DFT results

According to hybrid DFT (HSE06), the (Sn_Hf–O_i) defect complex in monoclinic HfO2 (charge +1, spin 1/2, about C1 symmetry, nucleus: Hf with 8 O at 2.09 to 2.27 Å, 2.16 Å from the atom with the most spin) (remark: the isotropic part lacks core polarization) has an A_iso(¹⁷⁷Hf) of -16.4 MHz and an axial part (A∥ − A_iso)/2 of the ¹⁷⁷Hf hyperfine tensor of -0.51 MHz.